Simulation summary

compound	symmetry	case	method	remark	result
Ta2NbNi3Al6	Cm	neutral nickel vacancy (V_{Ni}) (next to 4 Al, 3 Ni and 4 Ta), 36-atom simulation cell	r²SCAN	-	density of states within about 0.4 eV of the Fermi energy 0.614 states/eV per atom
CaSiN2 (calcium silicon nitride)	Pna21	sulfur incorporated on the nitrogen sublattice (S_{N}) (site 2 of 2), site fraction 1/16	GGA-PBEsol	-	ΔE_sub 2.6 eV
SrMg4Y3	P4/mmm	-	WC	-	density of states within about 0.4 eV of the Fermi energy 1.031 states/eV per atom
Na2SrO2	P-3m1	(11-20) slab, d_slab = 7.5 Å	HSE	-	calculated energy band gap 3.0 eV
Mg7TiH16	Fm-3m	neutral Mg vacancy (site 2 of 2), 24-atom cell	rMS-RPBEl	doubtful	degree of spin polarisation around EF 50.48 %
Ti2MoPd	Fm-3m	(110) slab, d_slab = 8.8 Å	HSE12s	-	density of states within about 0.2 eV of the Fermi energy 0.571 states/eV per atom
Bi2S2Te	R3m	freestanding sheet, 2-layer slab	DFT-LDA	doubtful	electron affinity (EA) 6.2 eV
Ti4Pt4GeSi3	I-42m	antimony incorporated on the silicon sublattice (Sb_{Si}) (site 2 of 2), site fraction 1/6	HSE	-	calculated widest band gap in the vicinity of the Fermi level 1.523 eV; calculated HOMO-LUMO energy gap ΔEHL 0.000 eV
Ag3Sn	P63/mmc	(0001) slab, d_slab = 4.7 Å	GGA-PBEsol	doubtful: the k-mesh, or the interpolation on it, may be too coarse	density of states within about 0.2 eV of the Fermi energy 0.457 states/eV per atom
Nb5SnGe2	Fmmm	tantalum incorporated on the niobium sublattice (Ta_{Nb}) (site 2 of 3), site fraction 1/20	HSE	-	density of states within about 0.4 eV of the Fermi energy 0.342 states/eV per atom
SiTe (silicon monotelluride)	Cmc21	freestanding sheet, 2-layer slab	DFT-LDA	-	IP 4.7 eV
BaCaCu2Si2	P-3m1	neutral silicon antisite on the copper site (Si_{Cu}), 24-atom supercell, elemental reference states	DFT-LDA	doubtful: it includes the strain energy of another functional's geometry	formation enthalpy -1.3 eV